r²SCAN+rVV10 run on Cs4KAu4Br [P4/mmm] finished: calculated energy band gap = 0.82 eV
PBEsol run on BiAsO4 [P21/m] finished: mean specific surface energy of the Wulff polyhedron = 0.40 J m⁻², fraction of the Wulff shape covered by the predominant {hkl} family = 33 %, flatness of the Wulff polyhedron = 1.05, elongation of the Wulff shape = 1.25, equilibrium crystal shape (ECS) sphericity Ψ = 0.85, formation energy of a 5 nm nanoparticle = -1.303 eV atom⁻¹
BEEF-vdW run on Rh2PdGa4 intermetallic [P4/mmm, No. 123] finished: net magnetic moment μ = 0.00 Bohr magnetons per atom
r²SCAN+U ΔSCF, scaled to measurement run on CaSrSiO4 [P2_1/c, No. 14] finished: estimated E_abs (Ce³⁺, lowest 4f→5d) = 3.91 eV
r2SCAN run on CoIr4 intermetallic [I4/m, No. 87] finished: B0 = 332 GPa
r2SCAN run on Ce2Ni4Al3 intermetallic [Cmce, No. 64], (111)-oriented surface, spin-restricted finished: work function Φ = 2.91 eV
HSEsol run on AgHgVO4 (silver mercury vanadium oxide) [C2/c, No. 15] finished: calculated energy band gap = 3.00 eV
r2SCAN run on weberite-type TaY3O7 [C222_1, No. 20] finished: B0 = 148 GPa
r2SCAN run on ScVFe2 intermetallic [Fm-3m, No. 225], (110)-oriented surface finished: surface energy σ = 1.68 J m⁻²
r2SCAN run on Ga2SiO5(001) [C2/c, No. 15] finished: surface energy σ = 1.09 J m⁻²
r2SCAN run on Au3Ti10N9 (gold titanium nitride) [R-3m, No. 166] finished: surface energy of the easiest face's energetically favored termination at the upper limit of the N chemical potential = 0.87 J m⁻², electron work function for the energetically most favorable surface orientation and termination in the nitrogen-rich limit = 4.88 eV
r2SCAN run on ScGeSe [P4/nmm] finished: volume per atom = 19.6 Å³ per atom
r2SCAN run on Cu4ZnS3 (copper zinc sulfide) [I-4m2, No. 119] finished: volume per atom = 15.7 Å³ per atom
r2SCAN run on Al4Ni14Co26LaLiB12 [R3m, No. 160] finished: B0 = 214 GPa
HSE06 run on ZnGa2SnP4 (zinc gallium tin phosphide) [I-42m, No. 121] finished: ΔHf = -0.39 eV atom⁻¹
r²SCAN+rVV10 run on NiBi6TlGe4Te18 [P-3m1, No. 164], spin-restricted finished: volume per atom = 35.4 Å³ per atom